(010)-oriented Al<sub>4</sub>CO<sub>4</sub> surface (Cmc2<sub>1</sub>, #36), terminated by O (out of CO) over C (out of CO) and 2 Al, from the bulk band edges by r2SCAN => valence band maximum below the vacuum level 7.5 eV
Ba6As2PN (P21/c), (011) surface, ending in half a plane of Ba over BaAs, from the bulk band edges by r2SCAN+rVV10 => valence band maximum below the vacuum level 2.4 eV
(01-15)-oriented Zr<sub>2</sub>Ru<sub>3</sub>Sb<sub>2</sub> surface (R3m, #160), terminated by Ru over Zr and Ru, from the bulk band edges by r2SCAN => valence band maximum below the vacuum level 3.9 eV
C20H12FeN8Pd (P-1), (001) surface, ending in 2 H over N, from the bulk band edges by r2SCAN+rVV10 => valence band maximum below the vacuum level 5.0 eV